amorphous Ge0.22Sb0.13Se0.21S0.44 by r2SCAN+rVV10 (remark: a learned potential made the glass) -> constant-volume specific heat (harmonic approximation, 100 K) 0.233 J g⁻¹ K⁻¹, constant-volume specific heat (harmonic approximation, 150 K) 0.294 J g⁻¹ K⁻¹, constant-volume specific heat (harmonic approximation, 200 K) 0.329 J g⁻¹ K⁻¹, constant-volume specific heat (harmonic approximation, 250 K) 0.350 J g⁻¹ K⁻¹, constant-volume specific heat (harmonic approximation, 300 K) 0.364 J g⁻¹ K⁻¹, constant-volume specific heat (harmonic approximation, 400 K) 0.378 J g⁻¹ K⁻¹
amorphous Ni0.56Ta0.28P0.16 by r²SCAN (remark: a learned potential made the glass) -> constant-volume specific heat (harmonic approximation, 100 K) 0.161 J g⁻¹ K⁻¹, constant-volume specific heat (harmonic approximation, 150 K) 0.209 J g⁻¹ K⁻¹, constant-volume specific heat (harmonic approximation, 200 K) 0.235 J g⁻¹ K⁻¹, constant-volume specific heat (harmonic approximation, 250 K) 0.249 J g⁻¹ K⁻¹, constant-volume specific heat (harmonic approximation, 300 K) 0.258 J g⁻¹ K⁻¹, constant-volume specific heat (harmonic approximation, 400 K) 0.268 J g⁻¹ K⁻¹
amorphous Al0.64P0.25B0.11Ox by r2SCAN+rVV10 (remark: a learned potential made the glass) -> constant-volume specific heat (harmonic approximation, 100 K) 0.251 J g⁻¹ K⁻¹, constant-volume specific heat (harmonic approximation, 150 K) 0.412 J g⁻¹ K⁻¹, constant-volume specific heat (harmonic approximation, 200 K) 0.553 J g⁻¹ K⁻¹, constant-volume specific heat (harmonic approximation, 250 K) 0.671 J g⁻¹ K⁻¹, constant-volume specific heat (harmonic approximation, 300 K) 0.768 J g⁻¹ K⁻¹, constant-volume specific heat (harmonic approximation, 400 K) 0.911 J g⁻¹ K⁻¹
amorphous Al0.69Ti0.31O1.655 by r2SCAN+rVV10 (remark: a learned potential made the glass) -> constant-volume specific heat (harmonic approximation, 100 K) 0.221 J g⁻¹ K⁻¹, constant-volume specific heat (harmonic approximation, 150 K) 0.388 J g⁻¹ K⁻¹, constant-volume specific heat (harmonic approximation, 200 K) 0.532 J g⁻¹ K⁻¹, constant-volume specific heat (harmonic approximation, 250 K) 0.648 J g⁻¹ K⁻¹, constant-volume specific heat (harmonic approximation, 300 K) 0.738 J g⁻¹ K⁻¹, constant-volume specific heat (harmonic approximation, 400 K) 0.861 J g⁻¹ K⁻¹
amorphous Zr0.72Si0.28O2 by r2SCAN+rVV10 (remark: a learned potential made the glass) -> constant-volume specific heat (harmonic approximation, 100 K) 0.189 J g⁻¹ K⁻¹, constant-volume specific heat (harmonic approximation, 150 K) 0.299 J g⁻¹ K⁻¹, constant-volume specific heat (harmonic approximation, 200 K) 0.386 J g⁻¹ K⁻¹, constant-volume specific heat (harmonic approximation, 250 K) 0.453 J g⁻¹ K⁻¹, constant-volume specific heat (harmonic approximation, 300 K) 0.503 J g⁻¹ K⁻¹, constant-volume specific heat (harmonic approximation, 400 K) 0.571 J g⁻¹ K⁻¹
amorphous Hf0.54Si0.24Sr0.11Zr0.11O1.89 by r2SCAN+rVV10 (remark: a learned potential made the glass) -> constant-volume specific heat (harmonic approximation, 500 K) 0.409 J g⁻¹ K⁻¹, constant-volume specific heat (harmonic approximation, 600 K) 0.426 J g⁻¹ K⁻¹
amorphous Hf0.51Ta0.49O2.245 by r2SCAN+rVV10 (remark: a learned potential made the glass) -> constant-volume specific heat (harmonic approximation, 100 K) 0.119 J g⁻¹ K⁻¹, constant-volume specific heat (harmonic approximation, 150 K) 0.176 J g⁻¹ K⁻¹, constant-volume specific heat (harmonic approximation, 200 K) 0.220 J g⁻¹ K⁻¹, constant-volume specific heat (harmonic approximation, 250 K) 0.254 J g⁻¹ K⁻¹, constant-volume specific heat (harmonic approximation, 300 K) 0.279 J g⁻¹ K⁻¹, constant-volume specific heat (harmonic approximation, 400 K) 0.312 J g⁻¹ K⁻¹
amorphous AlSiBaOxNy (Al:Si:Ba = 74:18:8, O:N = 66:34) by r2SCAN+rVV10 (remark: a learned potential made the glass) -> constant-volume specific heat (harmonic approximation, 500 K) 0.850 J g⁻¹ K⁻¹, constant-volume specific heat (harmonic approximation, 600 K) 0.897 J g⁻¹ K⁻¹
amorphous Zr0.5Ti0.4Ba0.1O1.9 by r2SCAN+rVV10 (remark: a learned potential made the glass) -> constant-volume specific heat (harmonic approximation, 100 K) 0.195 J g⁻¹ K⁻¹, constant-volume specific heat (harmonic approximation, 150 K) 0.304 J g⁻¹ K⁻¹, constant-volume specific heat (harmonic approximation, 200 K) 0.389 J g⁻¹ K⁻¹, constant-volume specific heat (harmonic approximation, 250 K) 0.453 J g⁻¹ K⁻¹, constant-volume specific heat (harmonic approximation, 300 K) 0.499 J g⁻¹ K⁻¹, constant-volume specific heat (harmonic approximation, 400 K) 0.558 J g⁻¹ K⁻¹
amorphous Fe0.55W0.13B0.32 by r²SCAN (remark: a learned potential made the glass) -> constant-volume specific heat (harmonic approximation, 500 K) 0.397 J g⁻¹ K⁻¹, constant-volume specific heat (harmonic approximation, 600 K) 0.406 J g⁻¹ K⁻¹
amorphous Ge0.14Sb0.33Te0.53 by r2SCAN+rVV10 (remark: a learned potential made the glass) -> constant-volume specific heat (harmonic approximation, 100 K) 0.176 J g⁻¹ K⁻¹, constant-volume specific heat (harmonic approximation, 150 K) 0.194 J g⁻¹ K⁻¹, constant-volume specific heat (harmonic approximation, 200 K) 0.201 J g⁻¹ K⁻¹, constant-volume specific heat (harmonic approximation, 250 K) 0.205 J g⁻¹ K⁻¹, constant-volume specific heat (harmonic approximation, 300 K) 0.207 J g⁻¹ K⁻¹, constant-volume specific heat (harmonic approximation, 400 K) 0.209 J g⁻¹ K⁻¹
amorphous Ni0.51Si0.21N0.28 by r²SCAN (remark: a learned potential made the glass; the alloy has partly unmixed) -> constant-volume specific heat (harmonic approximation, 500 K) 0.562 J g⁻¹ K⁻¹, constant-volume specific heat (harmonic approximation, 600 K) 0.580 J g⁻¹ K⁻¹
amorphous Hf0.33Al0.3Y0.24Ta0.13O1.795 by r2SCAN+rVV10 (remark: a learned potential made the glass) -> constant-volume specific heat (harmonic approximation, 500 K) 0.436 J g⁻¹ K⁻¹, constant-volume specific heat (harmonic approximation, 600 K) 0.452 J g⁻¹ K⁻¹
amorphous As0.35Sb0.12Te0.53 by r2SCAN+rVV10 (remark: a learned potential made the glass) -> constant-volume specific heat (harmonic approximation, 100 K) 0.182 J g⁻¹ K⁻¹, constant-volume specific heat (harmonic approximation, 150 K) 0.205 J g⁻¹ K⁻¹, constant-volume specific heat (harmonic approximation, 200 K) 0.215 J g⁻¹ K⁻¹, constant-volume specific heat (harmonic approximation, 250 K) 0.220 J g⁻¹ K⁻¹, constant-volume specific heat (harmonic approximation, 300 K) 0.223 J g⁻¹ K⁻¹, constant-volume specific heat (harmonic approximation, 400 K) 0.226 J g⁻¹ K⁻¹
amorphous Hf78Y22 oxynitride with 33% N by r2SCAN+rVV10 (remark: a learned potential made the glass) -> constant-volume specific heat (harmonic approximation, 100 K) 0.120 J g⁻¹ K⁻¹, constant-volume specific heat (harmonic approximation, 150 K) 0.175 J g⁻¹ K⁻¹, constant-volume specific heat (harmonic approximation, 200 K) 0.218 J g⁻¹ K⁻¹, constant-volume specific heat (harmonic approximation, 250 K) 0.250 J g⁻¹ K⁻¹, constant-volume specific heat (harmonic approximation, 300 K) 0.273 J g⁻¹ K⁻¹, constant-volume specific heat (harmonic approximation, 400 K) 0.303 J g⁻¹ K⁻¹
amorphous B0.56La0.37Si0.07O1.535 by r2SCAN+rVV10 (remark: a learned potential made the glass) -> constant-volume specific heat (harmonic approximation, 100 K) 0.218 J g⁻¹ K⁻¹, constant-volume specific heat (harmonic approximation, 150 K) 0.306 J g⁻¹ K⁻¹, constant-volume specific heat (harmonic approximation, 200 K) 0.374 J g⁻¹ K⁻¹, constant-volume specific heat (harmonic approximation, 250 K) 0.430 J g⁻¹ K⁻¹, constant-volume specific heat (harmonic approximation, 300 K) 0.477 J g⁻¹ K⁻¹, constant-volume specific heat (harmonic approximation, 400 K) 0.549 J g⁻¹ K⁻¹